Calculated properties

| compound | space group | system | theory | result |
|---|---|---|---|---|
| TaNi2 | I4/mmm | +1.5% biaxial strain in the (100) plane | PW91 | density of states within about 0.2 eV of the Fermi level 0.472 states/eV per atom; mean Fermi velocity 3.959 10⁵ m/s |
| ordered Sn$_{0.5}$Ge$_{0.5}$P | I$\bar{4}$2d, #122 | - | DFT (PBE) | density of states within about 0.2 eV of the Fermi level 0.153 states/eV per atom |